Computed values

When In3GaSe4 (space group Cm) is calculated with rVV10, the atomic volume is 29.5 A^3/atom. We ran PBEsol on the (100) surface of Pd4Cu5 (space group I4/mmm) (8.0 Å film) and found that its γ_surf is 1.97 J/m2. When InBNP (space group Cm, No. 8) is calculated with PET-MAD-S 1.6 (machine-learned potential), the frequency of the lowest Γ-point optical mode (negative values denote imaginary frequencies) is 67.48 cm⁻¹. We ran rSCAN on Al9Ni2Sr (space group P6/mmm, No. 191) and found that its density of states within about 0.4 eV of the Fermi energy is 0.303 states/eV per atom.